Calculated properties

compound, space group, system, method, mean transverse strain [%]
Li3Ag3PAs, "P3m1, #156", -0.5% uniaxial strain along [0001], GGA-PBEsol, 0.067
TiZn2, "P63/mmc, #194", -0.5% uniaxial strain along [11-20], GGA-PBE, 0.119
delafossite YCuO2, "R-3m, #166", +0.5% uniaxial strain along [0001], GGA-PBEsol, -0.183
Ru2CoNiAl4, "R-3m, #166", +1.2% uniaxial strain along [0001], GGA-PBE, -0.280
AgTaO3, R-3c, +4.5% uniaxial strain along [1-100], GGA-PBEsol, -1.904
tin antimonide, "P4/mmm, #123", +0.75% uniaxial strain along [110], GGA-PBE, -0.327
orthorhombic tridymite (silicon dioxide), "C2221, #20", +1.5% uniaxial strain along [100], GGA-PBE, 0.216
ordered Mg0.5Cd0.5S0.5Se0.5, "R3m, #160", +2.4% uniaxial strain along [0001], GGA-PBEsol, -0.710
SrIn2P2, "P63/mmc, #194", +3% uniaxial strain along [0001], GGA-PBEsol, -0.616
GaAl2N3, "P3m1, #156", +1% uniaxial strain along [0001], GGA-PBEsol, -0.160
FeCoSi4, "R-3m, #166", +2.4% uniaxial strain along [1-100], GGA-PBEsol, -0.867
HfZr2TiO8, I-4, +2% uniaxial strain along [001], GGA-PBEsol, -0.318
2H-tungsten diselenide, -, +2% uniaxial strain along [1-100], PBE+D3(BJ), -0.323
TiMoSeS, P3m1, +0.75% uniaxial strain along [11-20], GGA-PBEsol, -0.209
molybdenum mononitride, "P63/mmc, #194", +0.8% uniaxial strain along [0001], GGA-PBEsol, -0.188
VTaC2, "R-3m, #166", +0.75% uniaxial strain along [0001], GGA-PBE, -0.170
MnOsPtGa, "R3m, #160", +4.5% uniaxial strain along [0001], GGA-PBE, -1.142
ZnBiF6, "R-3, #148", -2.4% uniaxial strain along [0001], GGA-PBEsol, 1.661
EuNb2O6, "P4/mmm, #123", -1% uniaxial strain along [001], GGA-PBEsol, 0.266
W2TiReS8, P3m1, -2% uniaxial strain along [11-20], PBE+D3(BJ), 0.427
Bi2FeNiO6, "R3, #146", +2.25% uniaxial strain along [0001], GGA-PBEsol, -0.509
KCuVN2, "P-4m2, #115", +2% uniaxial strain along [110], GGA-PBEsol, -0.256
Ga6AlAs7, "R3m, #160", -1.5% uniaxial strain along [1-100], GGA-PBEsol, 0.360
D022-TiGa3, -, -3% uniaxial strain along [110], GGA-PBE, 0.421